DFT results

EuAuIn in Pnma; DFT-r2SCAN; shear modulus G 20.9 GPa; Young's modulus 56.6 GPa; Poisson's ratio 0.35; ρ_calc 10.2 g cm⁻³; bulk modulus under hydrostatic loading 62.6 GPa; universal anisotropic index 0.83
MoCoB₃ in Cmcm; DFT-r2SCAN; elastic modulus c44 192 GPa; elastic modulus c55 173 GPa; elastic modulus c66 179 GPa
Mg₄NiZn in I4/mcm; DFT-r2SCAN; reflectivity (450 nm) 74 %; reflectivity (550 nm) 72 %; reflectivity (633 nm) 72 %; reflectivity (650 nm) 74 %
SrFeAuP in P4/nmm; r2SCAN + spin-orbit coupling; magneto-crystalline anisotropy energy density K_MCA 0.27 MJ/m³; MAE 0.14 meV per magnetic atom